Computed values

1. hexagonal La<sub>2</sub>O<sub>3</sub>, hafnium–hafnium defect pair (HfLa–HfLa), charge -1, spin 1/2, about C1 symmetry, nucleus: La with 7 O at 2.35 to 3.13 Å, 3.65 Å from the atom with the most spin: PBEsol on HSE06 geometries (remark: this charge is never the stable one; the cell is far too small for this state; the isotropic part lacks core polarization) isotropic ¹³⁹La hyperfine coupling a 59.5 MHz, axial ¹³⁹La hyperfine coupling b (A∥ = a + 2b) 7.83 MHz